Simulation summary

trigonal SnSi5C6 (P3m1, #156), P substituting for C (site 6 of 6), 1 out of 24 by DFT (LDA) (remark: doubtful) => net spin moment of the cell 0.001 μB, largest spin moment on one atom 0.000 μB
pyrite FeS2 (Pa-3, #205), P substituting for S, with 12.5% phosphorus by SCAN => net spin moment of the cell 1 μB, largest spin moment on one atom 0.319 μB
ilmenite-type MgGeO3 (R-3), Ag substituting for Mg, 1 in 8 by AM05 => net spin moment of the cell 1 μB, largest spin moment on one atom 0.411 μB
rhombohedral GaAlO3 (R3m, #160), neutral Ga monovacancy (6-fold site), 40 atoms per supercell by DFT-PBEsol => net spin moment of the cell 2.999 μB, largest spin moment on one atom 0.393 μB
NaZnAs (P4/nmm), neutral Na-on-As antisite, under +2.25% of biaxial strain in the (001) plane, 24-atom cell by PBE0 => net spin moment of the cell 0.000 μB, largest spin moment on one atom 0.000 μB
VNiSi (F-43m), neutral V vacancy, 24-atom cell by DFT-PBEsol => net spin moment of the cell 1.664 μB, largest spin moment on one atom 0.206 μB
GaS (R-3m), C substituting for Ga, 7.14% C by r2SCAN+D3(BJ) => net spin moment of the cell 1 μB, largest spin moment on one atom 0.195 μB
LiOH, neutral H vacancy in a sheet, 24-atom cell by revPBE => net spin moment of the cell 1 μB, largest spin moment on one atom 0.734 μB
orthorhombic ordered In0.5Ga0.5P (Pmn21, #31), neutral antisite Ga on the P sublattice (next to 3 Ga and 1 In), 32-atom supercell at -2.25% (001) epitaxial strain by DFT-PBE (remark: doubtful) => net spin moment of the cell 0.169 μB, largest spin moment on one atom 0.015 μB
trigonal ZrTiS3Se (P3m1, #156), Cl substituting for Se, 1 out of 4 by DFT (LDA) (remark: doubtful) => net spin moment of the cell 0.001 μB, largest spin moment on one atom 0.000 μB
In2AlN3 (P3m1), neutral In vacancy (site 1 of 2), 24-atom cell by DFT-PBE => net spin moment of the cell 3 μB, largest spin moment on one atom 0.247 μB
Ge3Si3N8 (Pm), Al substituting for Si (site 2 of 3), 1 in 6 by revPBE+D3 (remark: doubtful: the moment doesn't fit the electron count, so bands are partly filled on this k-mesh) => net spin moment of the cell 0.697 μB, largest spin moment on one atom 0.071 μB
Bi6TeSe5 (P3m1), P substituting for Se (site 4 of 5), 1 in 15 by DFT-PBE (remark: doubtful) => net spin moment of the cell 0.000 μB, largest spin moment on one atom 0.000 μB
trigonal Se (P3121, #152), substitutional Cl atom, -0.8% (0001) epitaxial strain, dopant fraction 1/27 by DFT-r2SCAN (remark: doubtful) => net spin moment of the cell 0.193 μB, largest spin moment on one atom 0.038 μB
tetragonal AgInS2, Pt substituting for Ag, 1 out of 8 by DFT-r2SCAN => net spin moment of the cell 1.001 μB, largest spin moment on one atom 0.526 μB
monoclinic Si2CO6 (C2, #5), Sb substituting for Si, with 12.5% antimony by PBE+D4 => net spin moment of the cell 1 μB, largest spin moment on one atom 0.423 μB
cubic ordered Ga0.75Al0.25N (P-43m, #215), Pb substituting for Al, 1 out of 4 by DFT-PBEsol (remark: doubtful: the moment doesn't fit the electron count, so bands are partly filled on this k-mesh) => net spin moment of the cell 0.594 μB, largest spin moment on one atom 0.088 μB
monoclinic SnGe2O6 (C2/c, #15), Ga substituting for Sn, 1 out of 4 by DFT-r2SCAN => net spin moment of the cell 1 μB, largest spin moment on one atom 0.245 μB
rhombohedral Y3InN4 (R-3m, #166), Cd substituting for Y (site 1 of 2), 1 out of 12 by DFT-PBEsol (remark: doubtful: the moment doesn't fit the electron count, so bands are partly filled on this k-mesh) => net spin moment of the cell 0.531 μB, largest spin moment on one atom 0.052 μB
cubic SrTiO3 (Pm-3m), Lu substituting for Sr, 25% Lu by DFT-PBE (remark: doubtful) => net spin moment of the cell 0.102 μB, largest spin moment on one atom 0.017 μB
rock salt PbSe (Fm-3m, #225), neutral Pb monovacancy, 32 atoms per supercell by rev-vdW-DF2 (remark: doubtful) => net spin moment of the cell 0.227 μB, largest spin moment on one atom 0.011 μB
alpha-Cr2O3, neutral interstitial Li atom, 40 atoms per supercell by DFT-PBEsol (remark: doubtful) => net spin moment of the cell 0.002 μB, largest spin moment on one atom 2.085 μB
orthorhombic ordered AlP0.25As0.75 (Amm2, #38), neutral Al monovacancy (next to 2 As and 2 P), 32 atoms per supercell by DFT-PBEsol (remark: doubtful) => net spin moment of the cell 0.440 μB, largest spin moment on one atom 0.048 μB
tetragonal Ba2HfZrO6 (P4/mmm, #123), neutral antisite Hf on the Ba sublattice, 30 atoms per supercell by DFT-PBE (remark: doubtful: the moment doesn't fit the electron count, so bands are partly filled on this k-mesh) => net spin moment of the cell 1 μB, largest spin moment on one atom 0.676 μB